According to SCAN0, triclinic C28H12F4N4O2S2 (P-1) (under 4 GPa) has a calculated direct band gap of 1.570 eV.
According to HISS, orthorhombic CaCuO2 (Cmmm) (+1.5% equibiaxial strain in (010)) (remark: doubtful) has a calculated direct band gap of 0.480 eV.
According to hybrid DFT (HSE06), monoclinic SnWO5 (C2) (+3% uniaxial deformation along [010], cell otherwise fixed) has a calculated direct band gap of 4.003 eV.
At the GW (G0W0 from PBEsol) level, monoclinic CdHgZn2S4 (Pm) (same cell size and shape as CdHgZn2Se4) shows a calculated direct band gap of 1.292 eV.
According to TASK, tetragonal HgWO4 (I4_1/a) has a calculated direct band gap of 2.922 eV.
According to SCAN0, trigonal Sn2PtS3Se3 (P3m1) (under biaxial strain of +1.6% in the (0001) plane, other dimensions fixed) has a calculated direct band gap of 2.744 eV.
According to hybrid DFT (HSE06), rhombohedral NaLaIn2Cl6 (R3) has a calculated direct band gap of 4.738 eV.
According to hybrid DFT (HSE06), orthorhombic Ge3SeTe2 (Pmmn) (under biaxial strain of +2% in the (100) plane, other dimensions fixed) has a calculated direct band gap of 0.897 eV, a strain energy Es of 3.527 meV per atom and an average in-plane stress (σxx + σyy)/2 (tensile > 0) of 1.147 GPa.